We ran r2SCAN+rVV10 on a slab model of the orthorhombic Pca21 HfO$_2$ (001) surface (free-standing, 8 cation layers) (polar axis c, with 1 × (F⁻ added on the positive face and O replaced by F on the negative face) per 26 Å² cell) (remark: not checked against measurements) and found that its surface stress along the cell's 5.01 Å edge (positive if tensile) is 2.02 N/m, its surface stress perpendicular to the cell's 5.01 Å edge (positive if tensile) is -0.49 N/m and its magnitude of the shear surface stress along the cell's 5.01 Å edge is 2.57 N/m.